DFT results

r2SCAN meta-GGA predicts that As1 Ba2 Sb1 Zn1 in P2₁/m has a ΔHf of -1.09 eV per atom.
PET-OMAD-S (machine-learned potential) predicts that Hf2 N2 O1 in I4/mmm has an atomic volume of 17.0 Å^3/atom.
HSE06+D3 gives carbon dioxide in P4₂/mnm (P = 6 GPa) a theoretical band-gap energy of 8.55 eV.
DFT (PBEsol) predicts that Al1 B1 N2 in Pmc2₁ (P = 6 GPa) has a theoretical band-gap energy of 3.93 eV.
DFT-LDA gives the iron copper nitride FeCuN in P4/nmm (P = 4 GPa) a DOS near EF (about ±0.2 eV) of 1.020 states/eV per atom, a degree of spin polarisation around EF of -43.39 % and a largest single-site spin moment (m_max) of 2.043 μB.
PET-OMAD-S (machine-learned potential) gives iron monosilicide in R-3m an atomic volume of 10.2 Å^3/atom.
r2SCAN meta-GGA predicts that the lithium barium calcium antimonide Li₂BaCaSb₂ in P-3m1 (remark: without LO-TO splitting) has a highest optical phonon frequency at Γ of 360 cm-1.
DFT (PBEsol) predicts that intermetallic Hf₃TaNi₂ in Fmm2 has a polycrystalline P-wave velocity of 3.940 km s⁻¹, an isotropic aggregate VS of 1.676 km s⁻¹ and a θD^el of 221.0 K.
r²SCAN+D3(BJ) predicts that Bi1 Sb1 Te1 in C2/m (P = 1 GPa) has a cell length a of 6.126 angstrom, a length of lattice vector b of 6.100 angstrom, a unit cell dimension c of 10.58 angstrom, a ρ_calc of 7.722 g cm⁻³, a mean nearest-neighbour distance of 2.963 angstrom and a mean radius of the first coordination shell around the antimony site of 2.888 angstrom.
BEEF-vdW predicts that the cesium nickel oxide Cs₂NiO₂ in I4/mmm has an atomic volume of 28.4 Å^3/atom.
AM05 gives the strontium niobium oxide Sr₂NbO₄ in I4/mmm a DOS near EF (about ±0.2 eV) of 0.416 states/eV per atom.
MACE-MPA-0 (machine-learned potential) predicts that Mg3Sn3Zn2O8 in P4mm has an atomic volume of 13.6 Å^3/atom.
r2SCAN meta-GGA predicts that Ca2AuN in R3m has a cell length a of 3.631 angstrom, a unit cell dimension c of 21.26 angstrom, a ρ_calc of 5.976 g cm⁻³ and a mean nearest-neighbour distance of 2.602 angstrom.
M06 gives Br1 O4 Sb3 in P4/mmm a theoretical band-gap energy of 2.27 eV.
DFT (PBEsol) predicts that intermetallic ScIn₂ in P6/mmm has a DOS near EF (about ±0.2 eV) of 0.477 states/eV per atom, an average vF of 4.882 10⁵ m/s, an intraband plasma frequency ωp (isotropic average) of 4.277 eV, a ħω_p,ab of 3.747 eV, an ωp ∥ c of 5.178 eV and an orientation-averaged ρλ product of 17.30 10⁻¹⁶ Ω m².
HSE06 hybrid DFT predicts that As1 B6 P2 Sb3 in P3m1 ((10-10)-plane biaxial strain: -2.4%, cell clamped out of plane) has a theoretical lowest direct band-gap energy E_dir of 1.030 eV, an E_strain of 20.50 meV per atom and a mean in-plane stress (negative in compression) of -9.694 GPa.
r²SCAN+D3(BJ) gives Hf2 Mo1 S4 Se4 Ta1 in C2/m (remark: not the ground state) a ρ_calc of 6.647 g cm⁻³, a mean nearest-neighbour distance of 2.524 angstrom, a cell length a of 12.09 angstrom, a length of lattice vector b of 7.175 angstrom, a unit cell dimension c of 8.598 angstrom and a β (conventional cell) of 133.8 °.
HSEsol predicts that Hg2Zn2STe3 in Pm (at 2 GPa) has a theoretical band-gap energy of 0.19 eV.
SG4 predicts that CaZnSi in Cmcm has a DOS near EF (about ±0.4 eV) of 0.260 states/eV per atom.
DD-r²SCANH gives the cesium thallium indium bromide Cs₂TlInBr₄ in P2/m a theoretical band-gap energy of 4.67 eV.
DFT (PBEsol) predicts that Au1 Cu2 S4 Sb1 in I-42m has a ΔHf of -0.15 eV per atom.
DFT (PBEsol) gives the hafnium palladium silicide HfPd₂Si in P6₃/mmc a lowest zone-center optical phonon frequency (negative if imaginary) of 92.01 cm-1, a 300 K lattice-scattering resistivity in the basal plane of 28.47 μΩ cm, a phonon-limited resistivity along the c axis at 300 K of 99.67 μΩ cm, a λep of 0.633 and an electronic mean free path ℓ at 300 K of 5.233 nm.
DFT (PBEsol) gives Ag2 B1 Se4 Tl1 in I-4 a DOS near EF (about ±0.2 eV) of 0.067 states/eV per atom, a Hill shear modulus of 15.97 GPa, a VRH Young's modulus of 44.09 GPa, an elastic stiffness coefficient c11 of 78.83 GPa, an elastic stiffness coefficient c12 of 54.01 GPa and an elastic stiffness coefficient c13 of 53.75 GPa.
r2SCAN meta-GGA predicts that intermetallic Mg₄Pd₃AuAl₂ in C2 has an average distance between Pd and its 10 nearest neighbours of 2.749 angstrom and an average distance between Au and its 10 nearest neighbours of 2.786 angstrom.
DFT (PBEsol) predicts that Br1 Cs2 I3 Pb1 in Immm (biaxially strained by +1.6% in the (001) plane) has a direction-averaged optical dielectric constant of 4.167 and an orientationally averaged refractive index in the long-wavelength limit of 2.041.
r²SCAN+D3(BJ)-ATM gives K4H2O2BrCl in Pm a theoretical lowest direct band-gap energy E_dir of 4.354 eV.
PET-OMAD-S (machine-learned potential) predicts that the indium gallium aluminum phosphide In₂GaAlP₄ in P-4m2 has an elastic stiffness coefficient c44 of 44.44 GPa, a polycrystalline Poisson's ratio ν (Hill average) of 0.296, an empirical-model Hv of 5.139 GPa, a polycrystalline P-wave velocity of 5.345 km s⁻¹, an isotropic aggregate VS of 2.877 km s⁻¹ and a θD^el of 337.6 K.
GAM gives Ga2 S1 Si1 in I-42d (remark: doubtful) a hole effective mass mh* harmonically averaged over directions of 0.369 m_0.
BEEF-vdW predicts that intermetallic Lu₂PtAl₃ in R-3m has an atomic volume of 18.8 Å^3/atom.
r²SCAN+rVV10 predicts that the ytterbium copper silicide YbCu₂Si₂ in I4/mmm (remark: doubtful: it includes the strain energy of another functional's geometry) has a ΔHf of -0.56 eV per atom.
r2SCAN meta-GGA gives intermetallic Hf₂MoPt in Fm-3m a DOS near EF (about ±0.2 eV) of 0.316 states/eV per atom, an average vF of 4.270 10⁵ m/s, a Hill shear modulus of 90.24 GPa, a VRH Young's modulus of 234.2 GPa, an elastic stiffness coefficient c11 of 337.8 GPa and an elastic stiffness coefficient c12 of 120.1 GPa.
WC predicts that Ba1 Cl1 Lu1 O6 in P312 has an atomic volume of 14.7 Å^3/atom.